Simulation summary

As2Sc3Te (No. 139), (1 1 0) facet by r2SCAN -> workfunction 3.57 eV
Ge4La3Pd4 (No. 71), (1 0 3) facet by r2SCAN -> workfunction 3.11 eV
C2N3Sc8 (No. 12), (1 1 1) facet by r2SCAN -> workfunction 3.12 eV
Mn3Si (No. 82), (0 0 1) facet by r2SCAN -> workfunction 4.21 eV
BNbTa (No. 63), (0 1 0) facet by r2SCAN+rVV10 -> workfunction 3.79 eV
AsCu3S2Se2 (No. 5), (3 0 -1) facet by r2SCAN -> workfunction 5.45 eV
HoNiO3 perovskite (No. 62), (1 2 1) facet by r2SCAN -> workfunction 5.99 eV
Pd (No. 225), (2 1 1) facet by r2SCAN -> workfunction 4.96 eV [expt.: Pd (Fm-3m): work function = 5.12 eV (given as minus the chemical potential of the bulk metal)]
AuPt2 (No. 164), (01-12) facet by r2SCAN -> workfunction 5.37 eV
Ge3Ti4V (No. 140), (1 0 1) facet by r2SCAN -> workfunction 3.94 eV
Co2MnSn (No. 225), (1 1 0) facet by r2SCAN -> workfunction 4.48 eV
B4GdTa (No. 55), (1 1 0) facet by r2SCAN -> workfunction 3.72 eV
Mo4Nb3W2 (No. 164), (10-16) facet by r2SCAN -> workfunction 3.94 eV
Co9HoMg2 (No. 166), (11-26) facet by r2SCAN -> workfunction 3.90 eV
Ag2RuSc8 (No. 12), (1 0 0) facet by r2SCAN -> workfunction 3.08 eV
Co2Ge2Th (No. 139), (1 0 3) facet by r2SCAN -> workfunction 3.96 eV
Cu2MnTe4Zn (No. 121), (0 0 1) facet by r2SCAN -> workfunction 5.51 eV
Ho2Mg (No. 139), (1 0 3) facet by r2SCAN+rVV10 -> workfunction 3.65 eV
La2MgSb4 (No. 115), (1 1 2) facet by r2SCAN+rVV10 -> workfunction 4.20 eV
CoSn2 (I4/mcm), (100) surface by r2SCAN -> workfunction 4.37 eV
HfIrZn (No. 62), (0 0 1) facet by r2SCAN -> workfunction 3.79 eV
BaSn2 (No. 164), (01-11) facet by r2SCAN+rVV10 -> workfunction 3.74 eV
V-phase AlSc2Si2, (3 1 0) facet by r2SCAN+rVV10 -> workfunction 3.96 eV
Co2InNd2 (No. 127), (2 2 1) facet by r2SCAN -> workfunction 3.13 eV
Hf2Si (No. 140), (1 1 2) facet by r2SCAN -> workfunction 3.53 eV
ScOsB2 (Pnma), (100) surface by r2SCAN -> workfunction 3.18 eV
AsMnPd2 (No. 225), (1 1 0) facet by r2SCAN -> workfunction 4.47 eV
CaN2Si2Sr2 (No. 11), (1 1 -1) facet by r2SCAN -> workfunction 2.15 eV
MgCu2-type Fe2Sc, (1 1 1) facet by r2SCAN -> workfunction 3.14 eV
LiMgIn (P63/mmc), (10-11) surface by r2SCAN -> workfunction 3.40 eV
Al9BaFe2 (No. 191), (11-20) facet by r2SCAN -> workfunction 3.90 eV
Co15La2Mn2 (No. 166), (01-12) facet by r2SCAN -> workfunction 3.51 eV